DFT results

TlAgO2 (R-3m, rhombohedral) / DFT-HSE06 (remark: doubtful) / calculated band gap 0.26 eV
NaAg3ZrSeS3 (R3m) / DFT-HSE06 / calculated band gap 2.27 eV
Au3SbBi2, film, in (100) orientation,, approximately 14 Å in thickness, {11-20}-oriented in the parent hexagonal frame, arsenic in place of the outermost bismuth / DFT-r2SCAN / calculated band gap 0.00 eV
Fe3MnTe4 (P-43m, cubic) / DFT-HSE06 (remark: not the ground state) / calculated band gap 0.00 eV
SnVTi (I4/mmm, tetragonal) / HSE12s / calculated band gap 0.00 eV
CuMgAs (P3m1, trigonal) / DFT-r2SCAN / calculated band gap 0.00 eV
(010) CuAl2 surface (P21/m, monoclinic), 8.4 Å slab / DFT-HSE06 / calculated band gap 0.00 eV [experiment: bulk CuAl2 (CuAl2 type, I4/mcm): band gap 0 eV (a metal, no gap)]
SrBiO2Br (P21/m) / DFT-HSE06 / calculated band gap 4.62 eV
HgTl2GeTe4 (I-42m, tetragonal) / DFT (LDA) (remark: doubtful: the gap is so narrow that the bands may be crossed or inverted) / calculated band gap 0.07 eV
(100) Y3Ge2 surface (P4/mbm, tetragonal), 3.8 Å slab / DFT-HSE06 / calculated band gap 0.00 eV
MnAuAg (I4mm), (100) surface, 6.6 Å film / HSEsol / calculated band gap 0.00 eV
Hf2S3Te (C2/m, monoclinic) / HSE06+D3 / calculated band gap 0.50 eV
GdLiS2 (R-3m, rhombohedral) / DFT-HSE06 / calculated band gap 2.47 eV
(11-20) SnZrScC surface (P63mc, hexagonal), 8.3 Å slab / DFT-HSE06 / calculated band gap 0.00 eV
VH4O2ICl (Cm, monoclinic) / DFT-HSE06 (remark: not the ground state) / calculated band gap 3.55 eV
(010) La6NO5 surface (C2/m, monoclinic), 16.3 Å slab / DFT-HSE06 / calculated band gap 0.00 eV
(11-20) InNi2PdSb surface (P3m1, trigonal), 8.4 Å slab / HSE12s / calculated band gap 0.00 eV
SnSe5 (C2/m, monoclinic), 2D form, 4 monolayers / HSE06+D3 / calculated band gap 0.94 eV
Al4Ru5Ti (P4/mmm, tetragonal) / HISS / calculated band gap 0.00 eV
CdZn3S3Te (Cm), (010) surface, 5.9 Å film / DFT-r2SCAN / calculated band gap 2.56 eV
CuSr, film, in (11-20) orientation,, ≈8-Å-thick layer / OFR2 / calculated band gap 0.00 eV
Sr2Sb2Te, (101) film, about 12 Å thick (on the ordered crystal's own axes), with Nb for the outermost Sb / HSEsol+SOC / calculated band gap 0.00 eV
(110) Al5Ag3 surface (P4/mmm, tetragonal), 10.1 Å slab / MVS / calculated band gap 0.00 eV
Cu4GaY3O8 (C2/m, monoclinic) / DFT-HSE06 / calculated band gap 2.72 eV